amorphous InGaZnO<sub>4</sub>, Ga atom (bonded to 4 O; 3.00 Å from the defect) at an O vacancy holding one H (charge +1; as H on metal; the missing O was bonded to 2 In, 1 Ga and 1 Zn; nearest metals In at 2.0 Å, Zn at 2.1 Å, Ga at 2.2 Å, In at 2.8 Å and Zn at 3.2 Å)
functional: r2SCAN meta-GGA
remark: such values missed their lab check; a learned potential made the glass
C_Q(⁷¹Ga): 18.4 MHz
asymmetry parameter of the nuclear quadrupole interaction: 0.45